PBEsol gives a neutral missing Te atom (site 2 of 6) in TiMoSeTe3 [P3m1] (36-atom cell) (remark: doubtful: the cell, or its vacuum, may be too small for this result) an electronic density of states near the Fermi level (within about 0.4 eV) of 0.371 states/eV per atom.
r²SCAN predicts that V6Mo5Ir intermetallic [Immm] has an electronic density of states near the Fermi level (within about 0.4 eV) of 0.559 states/eV per atom.
r2SCAN+SOC predicts that N substituting for B in Mg2TiIr5B2 [P4/mbm] (1 in 8) has an electronic density of states near the Fermi level (within about 0.4 eV) of 0.201 states/eV per atom.
r2SCAN+rVV10 predicts that substitutional Bi on the In site in CsCl-type RhIn [Pm-3m] (1 in 16) has an electronic density of states near the Fermi level (within about 0.4 eV) of 0.562 states/eV per atom.